DFT results

low-density amorphous InGaZnO4 (5.24 g/cm³), Zn atom (bonded to 5 O; 3.99 Å from the defect) at an O vacancy (charge 0; the missing O was bonded to 2 In, 1 Ga and 1 Zn; nearest metals Ga at 1.6 Å, Zn at 1.7 Å, In at 2.5 Å, In at 3.2 Å and Ga at 3.8 Å) by DFT (r2SCAN) (remark: not checked against measurements; a learned potential made the glass; with the core hole its sign may differ) -> initial-state Zn 1s core-level shift (CLS) from the mean Zn binding energy in the defect-free film -0.28 eV, initial-state Zn 1s core-level binding energy shift relative to the same atom in the defect-free structure 0.05 eV